Simulation summary

When orthorhombic Hf4InGa in Cmmm is calculated with GAM, the electronic density of states near the Fermi level (within about 0.2 eV) is 0.404 states/eV per atom.
We ran DFT-LDA on orthorhombic Hf2TiCrN4 in Pmm2 (-0.8% biaxial strain in the (100) plane) and found that its electronic density of states near the Fermi level (within about 0.2 eV) is 0.399 states/eV per atom, its electron spin polarization in an energy window around EF is 2.29 % and its largest on-site spin moment is 1.712 μB.
When 1T-titanium disulphide in P-3m1 (+3% shear strain between [1-100] and [11-20]) is calculated with r2SCAN+D3(BJ), the electronic density of states near the Fermi level (within about 0.2 eV) is 0.066 states/eV per atom, the total energy per atom referenced to zero strain is 3.384 meV/atom and the shearing stress is 1.883 GPa.
We ran hybrid DFT (HSE06) on hexagonal MnNi7 in P-6m2 and found that its electronic density of states near the Fermi level (within about 0.2 eV) is 0.350 states/eV per atom, its electron spin polarization in an energy window around EF is -44.44 % and its largest on-site spin moment is 3.932 μB.
When rhombohedral BaZrP2 in R-3m is calculated with DFT (r2SCAN), the electronic density of states near the Fermi level (within about 0.2 eV) is 0.135 states/eV per atom.
We ran hybrid DFT (HSE06) on B2 PdAl (+1% uniaxial strain along [111]) and found that its electronic density of states near the Fermi level (within about 0.2 eV) is 0.259 states/eV per atom, its ⟨vF⟩ is 12.71 10⁵ m/s, its total energy per atom referenced to zero strain is 0.871 meV/atom and its uniaxial normal stress (compression negative) is 1.797 GPa.
When rhombohedral KPrO2 in R-3m is calculated with DFT-LDA, the electronic density of states near the Fermi level (within about 0.2 eV) is 2.112 states/eV per atom, the ⟨vF⟩ is 0.429 10⁵ m/s, the electron spin polarization in an energy window around EF is 100 % and the largest on-site spin moment is 1.938 μB.
When tetragonal Zr2Ti2BiSb in I4mm is calculated with r2SCAN-L, the electronic density of states near the Fermi level (within about 0.2 eV) is 0.683 states/eV per atom.